First-principles data

CO2* dissociation to CO* + O* on O/Rh(211) with an initial coverage of 15.0 O atoms/nm² (1.07 nm² surface supercell) was studied in optB88-vdW//rev-vdW-DF2 (remark: the same calculation in rev-vdW-DF2 missed its lab check on clean surfaces' barriers; the barrier may be too high, as the path starts above the reactants' lowest state; the layer rearranges into a higher form than its reference, and a lower one may exist; the search may have missed a lower arrangement of the layer; it binds differently on the clean surface), where its transition-state destabilization relative to the clean surface, both energies referenced to the gas (positive = less stable) equals 2.37 eV. the gas-phase reaction WF5(NiPr2) → WF5 + NiPr2 was studied in a collision-limit estimate on ωB97M(2)//PBE0-D3(BJ) (remark: not checked against measurements), where its log10 of an upper bound on the high-pressure rate constant in s⁻¹ at 200 °C equals -12.8, its log10 of an upper bound on the high-pressure rate constant in s⁻¹ at 300 °C equals -7.0 and its log10 of an upper bound on the high-pressure rate constant in s⁻¹ at 400 °C equals -2.8. Butanethiol adsorbed on hydroxylated wurtzite ZnO(0001), with 5.6 bridging OH per nm² (1.08 nm² cell) was studied in transition-state theory on ωB97M-V//r2SCAN+rVV10 (remark: not checked against measurements; includes a rearrangement of the surface; the polar slab has an unscreened field), where its Arrhenius desorption activation energy of the intact molecule at 250 °C equals 0.76 eV, its lg(k_des/s⁻¹), molecular desorption, T = 150 °C equals 8.2, its lg(k_des/s⁻¹), molecular desorption, T = 250 °C equals 10.0, its lg(k_des/s⁻¹), molecular desorption, T = 350 °C equals 11.1 and its lg(k_des/s⁻¹), molecular desorption, T = 450 °C equals 11.9. a slab model of the monoclinic ZrO2 (001) surface (P21/c, free-standing, 6 cation layers) (27 Å² surface cell, 2 HCl added to each of the top and bottom faces) was studied in one-shot HSE06 on r2SCAN+rVV10 orbitals and geometries (remark: this method missed its lab check; sensitive to the arrangement of H; the k-mesh can miss a band edge), where its IE from the bulk valence band edge (two-face mean) equals 9.73 eV. Within LAK on r2SCAN geometries, a Ga atom (neighbours O at 1.84, 1.86, 1.86 and 1.87 Å; nearest metal Zn at 3.00 Å; 4.69 Å from the defect) at an O vacancy (charge +1; the missing O was bonded to 1 Ga and 2 Zn; nearest metals Zn at 1.5 Å, Zn at 1.8 Å, Ga at 2.9 Å, Zn at 3.0 Å and Zn at 3.5 Å) in amorphous Ga-Zn-O with Ga:Zn = 1:5 (remark: a learned potential made the glass; it may ionize in a larger cell; this form is never the stable one in HSE06) is found to have a l = 0 component of the spin population in the atom's PAW augmentation sphere of 0.009 electrons, an α minus β p-electron population in the atom's PAW sphere of 0.009 electrons and a spin-up minus spin-down d occupation in the atom's PAW sphere of 0.001 electrons. Within DD-RSH-CAM, a Sb dopant on a Si site (Sb(Si)) in silicon carbodiimide nitride (space group No. 41) (remark: this method missed its lab check) is found to have a transition level (−1/+1) above Ev of 3.23 eV and a transition level (−1/+1) below Ec of 4.24 eV. A Zn atom (bonded to 4 O; to 5 O without the defect; 3.31 Å from the defect) at an O vacancy (charge +2; the missing O was bonded to 1 In, 1 Ga and 2 Zn; nearest metals Ga at 2.0 Å, Zn at 2.1 Å, Zn at 2.6 Å, In at 2.7 Å and Zn at 3.2 Å) in amorphous In-Ga-Zn oxide (In:Ga:Zn = 1:1:4) was studied in DFT-r2SCAN (remark: such values missed their lab check; a learned potential made the glass; includes a lasting rearrangement of the glass), where its ⁶⁷Zn quadrupolar coupling constant C_Q equals 29.9 MHz and its asymmetry ηQ of the quadrupole coupling tensor equals 0.67. the reaction ZrI3⁺(g) → ZrI2⁺(g) + I(g) was studied in ωB97M-V//ωB97X-D3(BJ) (remark: not checked against measurements; includes a large, rough spin-orbit shift), where its energy change on dissociation at 0 K equals 3.12 eV. Within DFT-PBEsol, polar orthorhombic HfO2 (space group 29) with cation-site Ca at 3.12% and compensating O vacancies on 1.56% of the O sublattice (ε = -1% (biaxial), (111) film, Hf31CaO63 SQS supercell, uniform P reversal, oxygen moving across the cation planes via a Pbcm structure) (remark: not checked against measurements) is found to have a switching barrier Eb of 160.0 meV per formula unit, an energy difference between the reversed and initial states at fixed dopant positions of 0.2 meV per formula unit and a Ps = ΔP/2 along the c axis of 65.4 μC/cm². Within LAK on r2SCAN geometries, an O atom (bonded to 2 In and 1 Ga at 1.82 to 2.15 Å) in underdense amorphous InGaZnO4 of density 5.24 g/cm³ (defect-free, melt-quenched sample 5) (remark: such values missed their lab check; a learned potential made the glass) is found to have a ¹⁷O C_Q of 3.69 MHz. Within DFT-PBEsol, 2-atom Pt cluster on the Cu(100) surface (lowest-energy geometry found, no chemical reaction with the support) (remark: the same calculation in r2SCAN+rVV10 missed its lab check) is found to have an energy gain per atom on clustering of isolated adatoms (positive if clustering is favourable) of 0.15 eV, an adatom detachment energy (one atom, final state an isolated adatom) of 0.30 eV and an E_f/atom, referenced to the bulk metal of 0.68 eV. the gas-phase dissociative electron attachment e⁻ + WCl5(NHMe2) → WCl5⁻ + HNMe2 was studied in B2GP-PLYP-D3(BJ)//ωB97X-D3(BJ) (remark: not checked against measurements), where its thermodynamic threshold energy at 0 K equals -1.82 eV. Ag_2 cluster on the clean m-HfO2(-111) surface (lowest-energy geometry found, no chemical reaction with the support) was studied in rev-vdW-DF2 (remark: the same calculation in r2SCAN+rVV10 missed its lab check), where its energy gain per atom on clustering of isolated adatoms (positive if clustering is favourable) equals 0.90 eV, its adatom detachment energy (one atom, final state an isolated adatom) equals 1.79 eV, its E_f/atom, referenced to the bulk metal equals 1.18 eV and its average binding energy per atom of the supported cluster, free-atom reference (positive = bound) equals 1.59 eV. Within r2SCAN+rVV10, polar orthorhombic Hf0.5Zr0.5O2 (space group 29) with cation-site Sc at 6.25% and compensating O vacancies on 1.56% of the O sublattice ((001) film, -1% epitaxial strain, one Hf15Zr15Sc2O63 SQS supercell) is found to have an effective coordination number of Sc of 6.3, an average bond length of Sc of 2.129 Å, an effective coordination number of Hf of 6.7, an average bond length of Hf of 2.122 Å, an effective coordination number of Zr of 6.7 and an average bond length of Zr of 2.134 Å. Within r2SCAN+rVV10, the reaction O-H* + MoO2Cl2 → O-MoO2Cl* + HCl at a full inhibitor layer of acetic acid (bound by AcOH + OH* → C2H3O2* + H2O; 3.4 per nm²) on amorphous SiO2 with 4.1 OH per nm² (1.45 nm² cell) (remark: one patch of a glass that a learned potential made; the slab has a lower form) is found to have a H–Cl distance between the reacting atoms in the transition state of 1.42 Å, a Mo–O distance between the reacting atoms in the transition state of 2.12 Å, an O–H distance between the reacting atoms in the transition state of 1.41 Å and a Mo–Cl distance between the reacting atoms in the transition state of 2.78 Å. Within r2SCAN+rVV10, polar orthorhombic (Pca21) ZrO2 with Sc on 9.38% of the cation sites and V on 9.38% of the cation sites (stress-free, one quasi-random Zr26Sc3V3O64 cell, single domain, axis 1 the long one and 3 along the polarization as counted from fluorite) (remark: not checked against measurements; functionals disagree widely) is found to have a piezoelectric coefficient e33 of -0.89 C/m2.